| compound | case | method | remark | radial force constant of the shortest As–N pair [eV/Å²] | radial force constant of the shortest As–Al pair [eV/Å²] | k_stretch(As–Al) for the 2nd closest Al atom to As [eV/Å²] |
|---|---|---|---|---|---|---|
| 2H-aluminum nitride | As interstitial defect (As_i), in the q = -1 charge state | HSE06 hybrid DFT | rough, as a distortion around the defect is nearly unstable | 20.0 | 16.1 | 13.8 |